Task: estimate the MACE-MPA-0 (machine-learned potential) result for rhombohedral LuCuO2 in R-3m ((10-10) biaxial strain, ε = +2%) (remark: without LO-TO splitting).
Answer: maximum zone-center phonon frequency (no LO-TO splitting) 592 cm-1